First-principles data

Task: estimate the r2SCAN ΔSCF on r2SCAN+rVV10 geometries result for a Zr atom (in Cl3Zr; bonded to 3 Cl, and to 3 O of the surface) of reacted ZrCl4 (split into Cl3Zr (on In and O) and Cl (on In)) on C-type (bixbyite) In<sub>2</sub>O<sub>3</sub>(111) without adsorbates (surface concentration Γ = 0.56 nm⁻²) (remark: not checked against measurements; other products may be lower; less sure for a transition metal in a compound).
Answer: XPS chemical shift of Zr 3d5/2 vs. Zr bonded to 4 Cl in ZrCl<sub>4</sub>(g) -1.93 eV, Zr 3d5/2 CLS in the initial-state approximation, relative to Zr bonded to 4 Cl in an isolated ZrCl<sub>4</sub> molecule -0.65 eV and screening contribution to the Zr 3d5/2 binding energy shift with respect to Zr bound to 4 Cl atoms in gaseous ZrCl<sub>4</sub> -1.28 eV

Q: What does HSE06-D3//r2SCAN+rVV10 give for SiMe3Cl adsorbed on bare amorphous Al2O3 (molecularly adsorbed at 0.90 per nm²) (remark: not checked against measurements; one small patch, and a learned potential made the glass; at best metastable, as a reacted form is lower in r2SCAN+rVV10)?
A: The adsorbate binding energy E<sub>b</sub> (more negative = stronger binding) is -1.02 eV.

Task: estimate the r²SCAN result for an O atom (bonded to 1 Ga and 2 Zn; 2.46 Å from the defect) at an O vacancy holding two H (charge +2; as one H on metal and a hydroxyl; the missing O was bonded to 2 Ga and 1 Zn; nearest metals Ga at 1.8 Å, Ga at 1.9 Å, Zn at 3.2 Å, Ga at 3.4 Å and Ga at 3.5 Å) in amorphous gallium-zinc oxide (2:1 Ga:Zn) (remark: not checked against measurements; a learned potential made the glass; without the cell's charged background, about 0.2 eV higher per unit of positive charge; with the core hole its sign may differ).
Answer: initial-state ΔBE(O 1s) vs. the O mean in the defect-free film -0.03 eV and initial-state O 1s core-level shift (CLS) from the same atom's binding energy in the pristine structure 0.46 eV

Q: What does harmonic transition-state theory on r2SCAN+rVV10//rev-vdW-DF2 give for the reaction TiF4* → TiF3* + F* on Al-terminated γ-TiAl(110) precovered with 3.7 CH3CH(CH2)CH3 per nm² (A = 1.37 nm²) (remark: the same calculation in rev-vdW-DF2 missed its lab check on clean surfaces' barriers; the surface itself rearranges; may include a further rebuilding of the surface; the slab's lower magnetic state isn't used; may be too fast, as any rise to the separated fragments isn't counted)?
A: The log10 k<sub>fwd</sub> (s⁻¹) at 200 °C is 3.6, the log10 k<sub>fwd</sub> (s⁻¹) at 300 °C is 5.2 and the log10 k<sub>fwd</sub> (s⁻¹) at 400 °C is 6.4.